Calculated properties

GGA-PBEsol run on Fe2P2O7 in C2/m, no. 12, +1% uniaxial strain along [010] (remark: doubtful: the gap is so narrow that the bands may be inverted) finished: electron band mass = 8.77 m_0